First-principles data

(100) monoclinic Pt3Au2Cu4 surface (#12), 4.0 Å film
functional: BEEF-vdW
electronic DOS in a window of about ±0.2 eV centered on the Fermi energy: 0.592 states/eV per atom

(010) orthorhombic SrPd2Al surface (#59), 10.3 Å film
functional: DFT-HSE06
remark: doubtful
electronic DOS in a window of about ±0.2 eV centered on the Fermi energy: 0.262 states/eV per atom

(110) orthorhombic WAs2 surface (#36), 12.6 Å film
functional: DFT-PBEsol
electronic DOS in a window of about ±0.2 eV centered on the Fermi energy: 0.427 states/eV per atom

(100) orthorhombic Sc2Se surface (#62), 3.6 Å film
functional: DFT-r2SCAN
electronic DOS in a window of about ±0.2 eV centered on the Fermi energy: 1.323 states/eV per atom

(0001) hexagonal TaSn2 surface (#180), 4.9 Å film
functional: DFT-r2SCAN
electronic DOS in a window of about ±0.2 eV centered on the Fermi energy: 0.763 states/eV per atom

(0001) trigonal Ta2W surface (#164), 8.5 Å film
functional: DFT-r2SCAN
electronic DOS in a window of about ±0.2 eV centered on the Fermi energy: 0.946 states/eV per atom

Rh5Al (Cmmm), (010) surface, 11.4 Å film
functional: r²SCAN+SOC
electronic DOS in a window of about ±0.2 eV centered on the Fermi energy: 1.095 states/eV per atom

(110) monoclinic Pd4AuSn surface (#12), 10.7 Å film
functional: DFT-HSE06
electronic DOS in a window of about ±0.2 eV centered on the Fermi energy: 0.295 states/eV per atom

hexagonal Nb6FeAs2 (#189)
functional: r²SCAN+rVV10
electronic DOS in a window of about ±0.2 eV centered on the Fermi energy: 0.687 states/eV per atom

(110) tetragonal Cr8Ru surface (#139), 12.1 Å film
functional: DFT-HSE06
electronic DOS in a window of about ±0.2 eV centered on the Fermi energy: 0.704 states/eV per atom

(100) tetragonal LaAg2Si2 surface (#139), 6.4 Å film
functional: DFT-r2SCAN
remark: doubtful
electronic DOS in a window of about ±0.2 eV centered on the Fermi energy: 0.444 states/eV per atom

(100) tetragonal CaAu2GaGe surface (#129), 8.6 Å film
functional: DFT-PBEsol
remark: doubtful
electronic DOS in a window of about ±0.2 eV centered on the Fermi energy: 0.485 states/eV per atom

(101) η-Mn3N2 surface, 10.9 Å film
functional: DFT-r2SCAN
remark: not the ground state
electronic DOS in a window of about ±0.2 eV centered on the Fermi energy: 0.555 states/eV per atom
spin polarization ratio near the Fermi energy: 7.59 %
highest spin moment of any atom: 3.688 μB

(10-11) rhombohedral Ta6NbCo6 surface (#166), 4.2 Å film
functional: DFT-r2SCAN
electronic DOS in a window of about ±0.2 eV centered on the Fermi energy: 0.921 states/eV per atom
spin polarization ratio near the Fermi energy: -13.05 %
highest spin moment of any atom: 1.362 μB

BaRu2O6 (Pbam), (100) surface, 12.0 Å film
functional: DFT-HSE06
electronic DOS in a window of about ±0.2 eV centered on the Fermi energy: 0.371 states/eV per atom

(001) orthorhombic UWC2 surface (#62), 11.0 Å film
functional: DFT-PBEsol
electronic DOS in a window of about ±0.2 eV centered on the Fermi energy: 1.104 states/eV per atom